Computed values

According to HISS, a (100)-oriented HgGeSe surface (Pmn2$_{1}$) (11.6 Å slab) has an ionization potential of 4.88 eV.
According to DFT-LDA, a (010)-oriented CdHgZnSe$_{3}$ surface (Cm) (10.5 Å slab) has an electron affinity χ of 4.55 eV.
According to rev-vdW-DF2, La2MnRh3Sb4 (P-4m2) has a density of electronic states g(E) within roughly 0.4 eV on either side of the Fermi level of 0.598 states/eV per atom, a spin polarization P close to the Fermi level of -5.22 % and a maximum local spin moment of 3.256 Bohr magnetons.
At the vdW-DF-cx level, Ti$_{6}$CoS$_{2}$ (P$\bar{6}$2m) shows a density of electronic states g(E) within roughly 0.2 eV on either side of the Fermi level of 0.648 states/eV per atom.